Ag2CuSnSe4 (space group I-4), (100) surface, 14.7 Å film by HSE06 hybrid DFT => density of states N(E) averaged over approximately EF ± 0.2 eV 0.363 states/eV per atom
Ti3CN2(010) surface (space group Cmcm, No. 63), 12.7 Å thick layer by N12 => density of states N(E) averaged over approximately EF ± 0.2 eV 0.386 states/eV per atom
VRuAg2(101) surface (space group P4/nmm, No. 129), 8.6 Å thick layer by r2SCAN meta-GGA => density of states N(E) averaged over approximately EF ± 0.2 eV 0.453 states/eV per atom
Ti3FeIr2 (space group P4/mmm, No. 123) by DFT-LDA => density of states N(E) averaged over approximately EF ± 0.2 eV 0.824 states/eV per atom
Ti4Fe5Ga(110) surface (space group P4/mmm, No. 123), 8.2 Å thick layer by DFT (PBEsol) => density of states N(E) averaged over approximately EF ± 0.2 eV 0.966 states/eV per atom, spin polarisation near the Fermi level -47.34 %, max. atomic spin moment ms 1.548 μB
Ca6Mg5Al (space group Immm), (001) surface, 8.2 Å film by MVS => density of states N(E) averaged over approximately EF ± 0.2 eV 0.702 states/eV per atom
SrSc4Zn5, thin (110)-oriented layer, thickness: approx. 7 Å, indexing: ordered cell, substitution: Ca for outermost Sr by DFT-LDA => density of states N(E) averaged over approximately EF ± 0.2 eV 1.009 states/eV per atom
Sc5Co4Cu (space group P4/mmm, No. 123) by r2SCAN meta-GGA => density of states N(E) averaged over approximately EF ± 0.2 eV 0.439 states/eV per atom
Sc3Ru2PdIn3(10-10) surface (space group P-62m, No. 189), 6.6 Å thick layer by HSE06 hybrid DFT => density of states N(E) averaged over approximately EF ± 0.2 eV 0.617 states/eV per atom
Ti3Ni (space group Cmcm) by r2SCAN meta-GGA => density of states N(E) averaged over approximately EF ± 0.2 eV 0.890 states/eV per atom
BaAg3In(100) surface (space group I4mm, No. 107), 7.5 Å thick layer by DFT (PBEsol) => density of states N(E) averaged over approximately EF ± 0.2 eV 0.597 states/eV per atom
Hf3RhCo2(100) surface (space group Cmmm, No. 65), 6.7 Å thick layer by DFT (PBEsol) => density of states N(E) averaged over approximately EF ± 0.2 eV 0.648 states/eV per atom